First-principles data

* the reaction Mo(NH3)F6* → Mo(NH3)F5* + F* on Mo/N-terminated β-Mo2N(001): optB88-vdW//rev-vdW-DF2 (remark: this method puts whole depositions too far uphill) reaction energy E_rxn, non-interacting separate adsorbates -0.70 eV
* ZnGaInO₄ [#10], fluorine–fluorine defect pair (Fᵢ–F_O), Ga and Zn ordered in rows, charge +1, spin 1/2, on the O site with 2 Ga and 2 Zn at a mean 1.99 Å, about C1 symmetry, nucleus: Ga with 5 O at 1.89 to 2.09 Å, 3.5 Å from the atom with the most spin: r2SCAN on HSE06 geometries (remark: the sign means little, as η is near 1) ⁶⁹Ga nuclear quadrupole coupling eQV_zz/h 6.57 MHz
* amorphous SiO₂ with 4.1 OH/nm², reaction O-H* + Sn(NMe2)4 → O-Sn(NMe2)3* + HNMe2 (first ligand exchange), periodic surface cell, 1.45 nm²: r2SCAN+rVV10 (remark: one patch of a glass that a learned potential made) ZPE(adsorbed state before reaction) − ZPE(separated reactants) -0.01 eV, change in the reaction energy on including ZPE, for separated reactants going to separated products 0.01 eV
* TaN/GaN/TaN stack in short circuit ((0001)-oriented wurtzite film, N-terminated (111) electrodes), single-domain film of 8 cation layers, sharp interfaces, rocksalt TaN electrodes strained to the film lattice: LDA on r2SCAN+rVV10 geometries (remark: the same calculation in r2SCAN+rVV10 missed its lab check; an electrode reconstructed; includes any change in the interface's bonding) ferroelectric modulation of the electron barrier height (polarisation away from minus towards the electrode) 0.29 eV
* TiO₂ (structure type: anatase), epitaxial (100) film at -3% misfit strain, orthorhombic Imma: DFT-LDA (remark: not checked against measurements; its symmetry isn't settled) energy of the strained cell relative to the stress-free cell 67.7 meV per formula unit, average in-plane stress (tensile positive) -11.9 GPa
* O₃ on hydroxylated β-Ga₂O₃(010) with 5.8 nm⁻² terminal and 5.8 nm⁻² bridging OH, molecular adsorption, coverage 0.73 nm⁻²: ωB97M-V//r2SCAN+rVV10 (remark: not checked against measurements) binding energy to the surface (negative if bound) -0.31 eV
* Si(100)-(2×1), with one Cl on each dimer atom, etch step (*Si)2GeCl2 + HCl(g) → (*Si)GeCl3 + *SiH (HCl breaking the Ge-Si back bond; once the site has reacted with 1 Cl2; Ge in place of the reacting Si atom), 1.18 nm² cell: r2SCAN+rVV10 (remark: not checked against measurements; includes the strain of a crowded layer) reactant adsorption energy before reaction (negative means binding) -0.27 eV, product energy with respect to the separated reactants -0.73 eV
* Mo(110) (clean surface), C atom (in C4H10Ga; bonded to 2 H, C and Ga, and to Mo of the surface) of reacted GaEt3 (split into C4H10Ga (on Mo) and C2H5 (on Mo)), adsorbed at a surface density of 0.89 × 10¹⁴ per cm²: RPBE ΔSCF on r2SCAN+rVV10 geometries (remark: not checked against measurements; other products may be lower) core-level C 1s binding-energy shift (relative to C bonded to 2 H, C and Ga in gaseous GaEt3, after adding the adsorbate-free surface's work function) -1.26 eV
* rutile GeO2 [P42/mnm], F on O's site next to a vacancy of O, charge +1, atom: Ge with 4 O at 1.85 to 1.93 Å and 1 F at 2.09 Å, 1.7 Å from the defect: HSE06 ΔSCF on r2SCAN geometries (remark: such values missed their lab check) Ge 2p core-level shift (CLS) referenced to the ideal bulk crystal -0.12 eV
* 2,2,6,6-tetramethyl-3,5-heptanedione (enol) adsorbed on bare W(110), molecular adsorption, coverage 0.67 nm⁻²: r2SCAN+rVV10 (remark: this method missed its lab check) binding energy to the surface (negative if bound) -3.15 eV
* wurtzite AlN with 6.25% Mg and 2.08% Mo on the cation sublattice, zero stress, one Al₄₄Mg₃MoN₄₈ special quasirandom structure (SQS), single-domain: r2SCAN+rVV10 (remark: not checked against measurements) elastic stiffness coefficient c11 (Voigt notation) 382 GPa, elastic stiffness coefficient c12 (Voigt notation) 138 GPa, elastic stiffness coefficient c13 (Voigt notation) 108 GPa, elastic stiffness coefficient c33 (Voigt notation) 337 GPa, elastic stiffness coefficient c44 (Voigt notation) 115 GPa
* reaction Rh(acac)2* + H* → Rh(acac)* + Hacac* on Al/Rh-terminated RhAl(110), Hacac: acetylacetone (enol), acac: acetylacetonate: optB88-vdW//rev-vdW-DF2 (remark: the same calculation in rev-vdW-DF2 missed its lab check; the barrier may be far too high, as the path may not begin at the reactant's lowest pose; only an estimate, as no saddle converged) E_TS − E_IS, with the reactants adsorbed separately as the initial state 1.40 eV
* single gas-phase pair of neutral Y and Ag atoms, lowest-energy spin-unrestricted solution found: scalar-relativistic r2SCAN net number of unpaired electrons at 0.9 Å 2, net number of unpaired electrons at 1 Å 2, net number of unpaired electrons at 1.1 Å 2, net number of unpaired electrons at 1.2 Å 2, net number of unpaired electrons at 1.3 Å 2, net number of unpaired electrons at 1.4 Å 2
* CH₃NH₂* → CH₃NH* + H* on Al/Sc-terminated Al₃Sc(111): optB88-vdW//rev-vdW-DF2 (remark: the same calculation in rev-vdW-DF2 missed its lab check) activation energy (E_a) relative to the adsorbed reactant state 1.16 eV, apparent activation barrier, referenced to the gas-phase reactant -0.03 eV
* solid Zr(C11H23N2)(C5Me5)(Me)2 (C11H23N2 has SMILES CCN=C([N-]C(C)(C)C)C(C)(C)C), disordered molecular crystal modeled as ordered, space group P21/c, 4 formula units in the primitive cell: r2SCAN-D4//rev-vdW-DF2 (remark: the same calculation in rev-vdW-DF2 missed its lab check on differences between like compounds) static-lattice sublimation energy 116.3 kJ/mol, estimated sublimation enthalpy ΔH_sub at 298 K (static ΔE_sub − 2RT) 111.4 kJ/mol, D4 London dispersion contribution to the sublimation energy (no vibrations) 81.6 kJ/mol
* aqueous conversion of [Hf(C2H3O2)2(OH)2(H2O)2] (pentagonal bipyramidal, singlet, ligand bound by 3 carboxyl O) to [Hf(C2H3O2)2(OH)2(H2O)2] (octahedral, singlet, ligand bound by 2 carboxyl O), ligand, in any protonation state: acetate: ωB97M-V/SMD//B3LYP-D4 with no outer waters (remark: not checked against measurements) standard Gibbs free energy change at 25 °C -0.2 kJ/mol
* In-Ga-Zn oxide (amorphous, 3:1:2 metal atomic ratio), In atom (bonded to 5 O; 3.59 Å from the defect) at interstitial H (charge -1; as a hydroxyl; nearest metals Ga at 2.4 Å, In at 2.6 Å, In at 2.7 Å, Zn at 3.3 Å and In at 3.6 Å): LAK on r2SCAN geometries (remark: such values missed their lab check, which had only other elements; a learned potential made the glass; it may ionize in a larger cell; metals trap two of the electrons, and in HSE06 such forms are almost never as stable as charge +1) quadrupole coupling constant C_Q of ¹¹⁵In -209 MHz
* interstitial O in amorphous In-Ga-Zn-O with an In:Ga:Zn atomic ratio of 1:3:2, at a site where it rests at charge 0 as a peroxide ion, with O bonded to Ga at 1.87 Å, Zn at 2.05 Å, and O bonded to Zn at 2.07 Å, In at 2.14 Å, Fermi level at the conduction band minimum, against ½O2: HSE06 (relaxed in HSE06) (remark: a learned potential made the glass; not checked against measurements, and a related check on crystals missed; one site in one model) formation energy in charge state 0 1.05 eV, formation energy in charge state -2 -1.38 eV
* wurtzite Al0.67Sc0.33N with As on 2.08% of the anion sites, stress-free, one quasi-random Al32Sc16N47As cell: GGA-PBEsol (remark: the same calculation in HSE06 missed its lab check) calculated E_g (counting any defect levels) 2.49 eV
* bare TiN(100) surface, reaction MoO2Cl2 → MoO2Cl* + Cl* at a full inhibitor layer of acetylacetone (enol) (bound by Hacac → C5H7O2* + ½ H2; 3.4 per nm²), simulation cell cross-section 1.78 nm²: optB88-vdW//r2SCAN+rVV10 (remark: not checked against measurements) ΔE‡ relative to the separated reactants 0.34 eV, change in transition-state energy due to the inhibitor (inhibited − uninhibited, most favorable site on each) 3.82 eV, reaction energy to the adsorbed products, relative to the separated reactants -0.87 eV
* gaseous BMe2I, name: iododimethylborane: ωB97M-V without VV10//ωB97X-D3(BJ) (remark: not checked against measurements) orientationally averaged static electronic polarizability 11.2 Å^3
* aqueous [Co(C3H4N2)(H2O)5]²⁺, octahedral, quartet, ligand bound by 1 ring N, protonated at ring N; ligand, in any protonation state: pyrazole: B3LYP-D4/C-PCM with no outer waters bond distance d(O–H) for the H with the most positive atomic charge 0.971 Å, zero-point vibrational energy 512.5 kJ/mol, coordination number of cobalt 6
* amorphous In-Zn oxide (In:Zn = 1:3), In atom (bonded to 6 O; 3.61 Å from the defect) at an O vacancy holding one H (charge -1; as H on metal; the missing O was bonded to 1 In and 3 Zn; nearest metals Zn at 1.5 Å, Zn at 1.7 Å, Zn at 1.8 Å, Zn at 2.6 Å and Zn at 2.9 Å): HSE06 on r2SCAN geometries (remark: such values missed their lab check, which had only other elements; a learned potential made the glass; metals trap two of the electrons, and in HSE06 such forms are almost never as stable as charge +1) quadrupole coupling constant C_Q of ¹¹⁵In 149 MHz
* GaN(0001) with Ga on-top site coverages θ(OH) = 0.75 and θ(H₂O) = 0.25, band of the torsion of OH bonded to Ga (the 2nd highest in wavenumber of 4 such; 2 modes per cell), supercell cross-section 1.0 nm²: rev-vdW-DF2 (remark: not checked against measurements; the slab has an unscreened polarization field) per-cell infrared absorption intensity for light polarized normal to the surface 5.6 km/mol